Computed values

* YRu3Si2 [P6/mmm], (0001) face, top layer YSi2, then 3 Ru: r²SCAN E_vac − EF 4.12 eV